First-principles data

* orthorhombic La2O5Ti, N replacing O, 4c site (0.26, 0.25, 0.38), most favorable growth conditions for this defect: r²SCAN with HSE06 band edges formation energy with Fermi level in mid gap 1.35 eV
* La3NOS2 [C2/m], N-on-S antisite, 4i, frac. coords. 0.21 0 0.16, growth conditions minimizing the defect's E_form: r²SCAN with HSE06 band edges formation energy with Fermi level in mid gap 1.51 eV
* Bi2BrO4Tb [P4/mmm], Bi-on-Tb antisite, defect formation energy minimized over growth conditions: r²SCAN with HSE06 band edges (remark: further charges may be stable) formation energy with Fermi level in mid gap 0.07 eV
* orthorhombic-I HfO2 [Pbca], Al replacing Hf, defect formation energy minimized over growth conditions: r²SCAN with HSE06 band edges formation energy with Fermi level in mid gap 1.21 eV
* As2HfO7 [P21/c], As-on-Hf antisite, defect formation energy minimized over growth conditions: r²SCAN with HSE06 band edges formation energy with Fermi level in mid gap 1.33 eV
* tetragonal Ba2MgO7Si2, Si-on-Mg antisite, defect formation energy minimized over growth conditions: r²SCAN with HSE06 band edges (remark: further charges may be stable) formation energy with Fermi level in mid gap -0.65 eV
* post-perovskite GeMgO3, Cr replacing Mg, defect formation energy minimized over growth conditions: r²SCAN with HSE06 band edges (remark: further charges may be stable) formation energy with Fermi level in mid gap -0.15 eV
* bixbyite In2O3 [Ia-3], interstitial As, in the growth that favours it most: r²SCAN with HSE06 band edges formation energy with Fermi level in mid gap 0.73 eV
* Ba3(BO3)P [P63/mmc], La on Ba's site, site 2b at 0 0 0.25, in the growth that favours it most: r²SCAN with HSE06 band edges (remark: further charges may be stable) formation energy with Fermi level in mid gap 0.13 eV
* AsNbO5 [P4/n], Pr replacing Nb, defect formation energy minimized over growth conditions: r²SCAN with HSE06 band edges formation energy with Fermi level in mid gap 4.46 eV
* monoclinic CaO6Sr2W, La replacing Ca, defect formation energy minimized over growth conditions: r²SCAN with HSE06 band edges (remark: further charges may be stable) formation energy with Fermi level in mid gap -0.85 eV
* tetragonal SrTiO3 [I4/mcm], Ti on Sr's site, in the growth that favours it most: r²SCAN with HSE06 band edges (remark: further charges may be stable; By its imaginary polar vibration the perfect crystal would distort at 0 K, and these numbers are for the undistorted form) formation energy with Fermi level in mid gap -1.28 eV